DFT results

We ran optPBE-vdW on a neutral H interstitial in Ba8ZnGa2 (P-1) (33-atom cell, from the pure elements) (remark: doubtful: it includes the strain energy of another functional's geometry) and found that its formation energy E_f is -0.7 eV.

We ran HSE06 on ordered Cs0.4Li0.6I (010) (No. 12) (4.7 Å thick) and found that its nearest-neighbor distance averaged over all atoms is 2.906 Å, its film thickness measured between the outermost atomic centers is 4.806 Å and its minimum nearest-neighbour distance is 2.662 Å.

When WTaSi4 (110) (No. 123) (6.8 Å thick) is calculated with MS0, the calculated band gap Eg is 0.0 eV.

When Zr4Ta2Si5 (C2/m) is calculated with BEEF-vdW, the density of states within about 0.4 eV of the Fermi energy is 0.465 states/eV per atom.

We ran r²SCAN on an aluminum substitutional on niobium in Nb2C (No. 164) (1-in-18 replacement) and found that its density of states within about 0.4 eV of the Fermi energy is 0.419 states/eV per atom.

When a neutral O vacancy (next to 4 Mg and 2 V) in Mg3VO4 (P2/c) (32-atom cell) is calculated with PBEsol, the calculated widest band gap in the vicinity of the Fermi level is 0.920 eV and the calculated gap between the highest occupied and lowest unoccupied levels is 0.920 eV.

We ran r2SCAN+D3(BJ)-ATM on As substituting for N in Y2NO (R-3m) (1 in 7) and found that its density of states within about 0.4 eV of the Fermi energy is 0.255 states/eV per atom.

When the (11-20) surface of MgTi2C (R-3m) (6.1 Å film) is calculated with r²SCAN, the nearest-neighbor distance averaged over all atoms is 2.266 Å, the film thickness measured between the outermost atomic centers is 4.503 Å and the minimum nearest-neighbour distance is 1.948 Å.